Calculated properties

RPBE run on Ru vacancy at the Al-terminated RuAl(210) surface (CsCl structure), without reconstruction, thermodynamically most stable termination (remark: not checked against measurements; uses lower magnetic states in which it wasn't relaxed) finished: E_f,eff (300 °C, stoichiometric bulk reference) = 0.53 eV
GGA-PBEsol run on niobium adatom on the aluminum-terminated (101) face of D022-type Al3Nb, without reconstruction, thermodynamically most stable termination (remark: not checked against measurements; its lowest form is Nb on Al's site plus Al adatom; this ideal face wouldn't be stable in equilibrium) finished: E_f,eff (300 °C, stoichiometric bulk reference) = 0.90 eV
GGA-PBEsol run on AlZr (space group Cmcm), aluminum self-interstitial (remark: not checked against measurements) finished: E_f,eff (300 °C, stoichiometric composition) = 2.51 eV
r²SCAN run on the Ni vacancy on Al/Ni-terminated CsCl-type NiAl(211), ideal cut (remark: not checked against measurements) finished: E_f,eff (300 °C, stoichiometric bulk reference) = 0.22 eV